| Formula | Space group | Functional | ΔHf [eV atom⁻¹] |
|---|---|---|---|
| Tm2O2(CN2) | P-3m1, no. 164 | r2SCAN | -2.5 |
| K4MnAsCl3 | P4/nmm, no. 129 | PBE | -1.4 |
| CuAuTe4 | P2/c, no. 13 | r2SCAN+rVV10 | -0.1 |
| Cs3SeS2 | P-62m, no. 189 | r2SCAN+rVV10 | -1.1 |